{"formula": "NdKO2", "sg": "R-3m, #166", "xc": "HSE06", "remark": "4f levels left out", "computed E_gap [eV]": 5.15}
{"formula": "hexagonal TiBaSe3", "case": "(21-31) facet", "xc": "r2SCAN+rVV10", "surface energy per unit area [J/m²]": 0.47}
{"formula": "Hg2MgSe3", "sg": "Imm2, #44", "case": "temperature: 300, mass of: Mg, mass: 200.6", "xc": "Boltzmann equation in r2SCAN+rVV10, with Mg's mass set to 200.6", "r2SCAN Boltzmann-transport lattice thermal conductivity κ_lat at room temperature, averaged over x, y and z, with the mass of one element artificially changed [W/m-K]": 0.63, "maximum directional κ_L at room temperature from the r2SCAN phonon Boltzmann transport equation with one element's mass modified [W/m-K]": 0.71, "lowest directional κ_L at room temperature (r2SCAN, phonon BTE, mass of one element altered) [W/m-K]": 0.54, "lattice thermal conductivity anisotropy κ_max/κ_min at room temperature with one element's mass changed (BTE, r2SCAN)": 1.33, "direction-averaged κ_L at room temperature without isotope scattering (r2SCAN phonon BTE, modified atomic mass for one element) [W/m-K]": 0.63, "mean relative phonon linewidth at room temperature (BTE, r2SCAN, one element's mass changed) [%]": 7.54}
{"formula": "Hg2Yb", "sg": "P6/mmm, #191", "case": "(10-11) facet", "xc": "r2SCAN", "surface energy per unit area [J/m²]": 0.72}
{"formula": "FeCo3Ge", "sg": "Cmcm", "xc": "r2SCAN+DMFT at 600 K with a fixed double counting, paramagnetic, from the conductivity under 0.5 eV", "DMFT plasma energy from the partial conductivity sum rule with a cutoff of 0.5 eV [eV]": 3.99}
{"formula": "W4Nb", "sg": "R-3m, #166", "xc": "r2SCAN", "E_form [eV per atom]": -0.05}
{"formula": "Sc2Ba2O5", "sg": "Ima2, #46", "xc": "r2SCAN", "total magnetic moment per atom [μ_B/atom]": 0.00}
{"formula": "Cd2MgO3", "sg": "Cmc21, #36", "xc": "strained cells' stresses (r2SCAN)", "longitudinal modulus used as AMSET input [GPa]": 147}